Computed values

Formula & Space group & Case & Theory & Remark & Result \\
\hline
wurtzite AlN & P63mc & Sc on Al's site next to a vacancy of Al, net spin 1 μB at charge -2 and 0 μB at charge -3, in a metastable form at charge -2 & HSE06 & such values missed their lab check & PL FWHM (0 K, electron capture, initial charge -2) 0.54 eV \\
alpha-quartz GeO$_2$ & No. 152 & N atom occupying an O lattice site ($\mathrm{N_{O}}$), net magnetization 1 μB (q = 0), 0 μB (q = -1) & DD-r2SCAN & such values missed their lab check & PL FWHM (0 K, electron capture, initial charge 0) 0.56 eV; FWHM at 0 K of the luminescence from hole capture by a centre of charge -1 0.56 eV \\
CaF2 & Fm-3m & La on Ca's site, net spin 0 μB at charge +1 and 1 μB at charge 0 & DD-r2SCAN & such values missed their lab check & FWHM at 0 K of the luminescence from hole capture by a centre of charge 0 0.64 eV \\
Si-I & - & complex formed by a substitutional Sn dopant and a C interstitial ($\mathrm{Sn_{Si}}$–$\mathrm{C_{i}}$), net magnetization 0 μB (q = 0), 1 μB (q = -1) & DD-r2SCAN & such values missed their lab check & FWHM at 0 K of the luminescence from hole capture by a centre of charge -1 0.12 eV \\
zinc-blende CdTe & No. 216 & Ni atom occupying a Cd lattice site ($\mathrm{Ni_{Cd}}$), net magnetization 2 μB (q = 0), 1 μB (q = -1) & HISS & such values missed their lab check & PL FWHM (0 K, electron capture, initial charge 0) 0.11 eV; FWHM at 0 K of the luminescence from hole capture by a centre of charge -1 0.11 eV \\
sinoite (Si$_2$N$_2$O) & - & B atom occupying a Si lattice site ($\mathrm{B_{Si}}$), net magnetization 1 μB (q = 0), 0 μB (q = -1) & DD-r2SCAN & such values missed their lab check & PL FWHM (0 K, electron capture, initial charge 0) 0.78 eV \\
monoclinic HfO2 & P21/c & vacancy of O next to interstitial H, on the O site with 3 Hf neighbours at a mean 2.08 Å, net spin 0 μB at charge +3 and 1 μB at charge +2 & HSE06 & one charge is never the lowest (negative U); the pair isn't bound at some charges; the host also self-traps holes; such values missed their lab check & FWHM at 0 K of the luminescence from hole capture by a centre of charge +2 0.51 eV \\
diamond (C) & - & complex formed by a substitutional B dopant and a single vacancy ($\mathrm{B_{C}}$–$\mathrm{v_{C}}$), net magnetization 1 μB (q = -2), 0 μB (q = -3) & HSE06 & the pair isn't bound at some charges; an unsure charge correction; such values missed their lab check & FWHM at 0 K of the luminescence from hole capture by a centre of charge -3 0.26 eV \\